First-principles data

hydroxylated (-111) facet of monoclinic HfO2 holding 2.3 H2O molecules per nm² alongside 2.3 terminal and 2.3 bridging OH groups per nm², band of the torsion of OH2 bonded to Hf (3 modes per cell), lateral cell size 1.3 nm² by PBEsol (remark: such values missed their lab check in r2SCAN+rVV10) → harmonic wavenumber (intensity-weighted mean) 537 cm-1